First-principles data

1. Sb for Ge in plane 5 (site 3, with 2 Ge and 2 Si as neighbours) at a contact of amorphous Ti0.50(Si,Ge)0.50 on Si0.5Ge0.5, sample 22: r2SCAN (VASP, relaxed) bulk-to-site segregation energy -0.33 eV, ΔSBH for electrons -0.855 eV, dopant-induced volume change 7.23 Å^3
2. oxygen on a monolayer of Al on Mg on Al(111) at +7.5% strain: the mean of r2SCAN and BEEF-vdW adsorption energy of oxygen at a coverage of 1/4 ML -4.44 eV, adsorption energy of oxygen on increasing the coverage from 1/4 to 1/2 ML -4.74 eV, energy of interchanging the first and second layers of the O-covered surface -0.046 eV/atom
3. oxygen on a monolayer of Pt on Ru(0001), after 100 L of O2 at 300 K: the mean of r2SCAN and BEEF-vdW differential adsorption energy of atomic oxygen at the coverage reached -0.37 eV, integral adsorption energy per O atom -0.31 eV
4. P for Si in the film (site 1, with 2 Ti and 4 Si as neighbours) at a contact of amorphous Ti0.50Si0.50 on Si, wide sample 4: r²SCAN dopant-induced volume change -0.107 Å^3, remaining energy difference once the dopant is removed 0.0026 eV, absolute residual volume change after dopant removal 0.14 Å^3
5. oxidative addition of the H$_{3}$Si–PH$_{2}$ bond to GaF: CCSD(T) at the basis limit entrance-channel well depth 14.64 kJ mol⁻¹, barrier to insertion 153.96 kJ mol⁻¹, product energy relative to separated reactants -18.13 kJ mol⁻¹
6. Σ3(112) grain boundary in copper with oxygen segregated to interstitial site 3, in a 2-fold cell: r²SCAN ΔE$_{seg}$ per defect -0.87 eV, interfacial energy of the grain boundary 0.23 J/m2, grain boundary excess volume 0.453 Å, specific grain boundary resistance 0.625 fΩ m²
7. substitutional Ga on Ge site 3 of plane 5, with 1 Ge and 3 Si nearest neighbors, in sample 13 of an amorphous Ti$_{0.50}$(Si,Ge)0.50 contact to Si$_{0.5}$Ge$_{0.5}$: r²SCAN dopant-induced volume change -3.49 Å^3, remaining energy difference once the dopant is removed 4e-05 eV, absolute residual volume change after dopant removal 0.17 Å^3
8. Σ3 (111) twin boundary in molybdenum with sulfur replacing the host atom at the crowded site: r2SCAN (CP2K, on a learned potential's structure, mesh ang: 28, transmission mesh ang: 130) specific grain boundary resistance 1.282 fΩ m²
9. oxygen adsorbed on a single atomic layer of molybdenum on osmium (0001) subjected to +0.8% strain: the mean of r2SCAN and BEEF-vdW adsorption energy of oxygen at a coverage of 1/4 ML -4.41 eV, energy of interchanging the first and second layers of the O-covered surface 0.68 eV/atom
10. a Σ5(310) grain boundary in Mo with C in hole 1, in a 2-fold cell: LDA (CP2K, on a learned potential's structure) specific grain boundary resistance 1.023 fΩ m²
11. Ge migrating via a Si⁴⁺-O-Si⁴⁺ linkage (across linkage 28, Si-O-Si 136°) in an amorphous SiO$_{2}$ network with one oxygen atom missing: r2SCAN (VASP, relaxed, arrangements: 3) defect formation energy E$_{form}$, taking the atom in crystalline silicon as the reference 4.60 eV
12. Ge diffusion hop along the Si⁰–C–O path, with C substituting for Si²⁺, in Si(001)/SiO$_{2}$ interface model B at a strain of +4.0% (entry 12: Si–Si bond length 2.34 Å, Si–O–Si bond angle 138°): HSE defect formation energy E$_{form}$, taking the atom in crystalline silicon as the reference 2.79 eV, reaction energy ΔE for the diffusion step -2.93 eV
13. a Σ27(115) grain boundary in Cu: r²SCAN interfacial energy of the grain boundary 0.805 J/m2, grain boundary excess volume 0.174 Å, specific grain boundary resistance 0.082 fΩ m²
14. O adlayer on a monolayer Rh film atop Ru on Os(0001) under an imposed strain of +3%: r2SCAN (our DFT code, free layers: 2, k points: 12, layers: 4) adsorption energy of oxygen at a coverage of 1/4 ML -2.24 eV, adsorbate-induced work function change at 1/4 ML 0.31 eV
15. Al in a void of the film (site 1, with 2 Ti and 6 Si as neighbours) at a contact of amorphous Ti0.50Si0.50 on Si, wide sample 3: r²SCAN dopant-induced volume change 16.6 Å^3, remaining energy difference once the dopant is removed 0.0022 eV, absolute residual volume change after dopant removal 0.0070 Å^3
16. oxygen adsorbed on Ru(0001) after dosing 30 L O$_{2}$ at 200 K: PET-MAD (a learned potential) differential adsorption energy of atomic oxygen at the coverage reached -2.10 eV, integral adsorption energy per O atom -3.05 eV
17. Se substituting for Si in the film (site 8, 5 Ti and 3 Si neighbors) of the amorphous Ti$_{0.50}$Si$_{0.50}$/Si contact (wide sample 9): r2SCAN (VASP, relaxed, k points: 3) bulk-to-site segregation energy -1.50 eV, ΔSBH for electrons 0.001 eV, dopant-induced volume change 10.1 Å^3
18. Σ5(310) grain boundary in Ir with substitutional Cl at the loose site: r2SCAN (VASP, on a learned potential's structure, cutoff ev: 450, mesh ang: 32) ΔE$_{seg}$ per defect -2.67 eV
19. surface oxygen on a monolayer Rh film on Ir(111) after 3 × 10⁻⁶ Torr·s of O$_{2}$ at 600 K: kinetic Monte Carlo on the mean of r2SCAN and BEEF-vdW θ$_{O}$ 0.18 ML
20. Σ5(310) grain boundary in Mo with C at interstitial site 1, O at interstitial site 2 and substitutional C at the tight site: HSE06 (our DFT code, on a learned potential's structure, coarse mesh) ΔE$_{seg}$ per defect -2.07 eV
21. a Σ11(332) grain boundary in Mo: LDA (CP2K, on a learned potential's structure, mesh ang: 28, transmission mesh ang: 130) specific grain boundary resistance 0.865 fΩ m²
22. oxygen adsorbed on Ni(111) after dosing 30 L O$_{2}$ at 400 K: kinetic Monte Carlo on r2SCAN (VASP) θ$_{O}$ 0.39 ML
23. O adlayer on a monolayer Ru film atop Ir on Rh(111) under an imposed strain of +2%: the mean of r2SCAN and BEEF-vdW adsorption energy of oxygen at a coverage of 1/4 ML -2.95 eV, adsorption energy of oxygen on increasing the coverage from 1/4 to 1/2 ML -2.38 eV, E$_{ads}$(O) from 1/2 to 1 ML -1.87 eV, adsorbate-induced work function change at 1/4 ML 0.22 eV, O–surface stretching frequency at 1/4 ML 478 cm^-1, energy of interchanging the first and second layers of the O-covered surface 0.33 eV/atom
24. Si atom jump along Si(0)–Si(2+)–O (entry 35, d(Si–Si) = 2.37 Å, θ(Si–O–Si) = 142°) in Si(001)/SiO$_{2}$ interface model A: HSE defect formation energy E$_{form}$, taking the atom in crystalline silicon as the reference 4.21 eV